According to r2SCAN on HSE06 geometries, a nearest-neighbor Zr_{Si}–Kᵢ pair in quartz (silica) in P3₂21 (q = 0, S = 1/2, approximately C1 symmetry) (remark: this charge is never the stable one) has a net spin magnetization summed over all K sites of 0.01 electrons, a net spin magnetization summed over all O sites of 0.31 electrons, a net spin magnetization summed over all Si sites of 0.02 electrons and a net spin magnetization summed over all Zr sites of 0.65 electrons.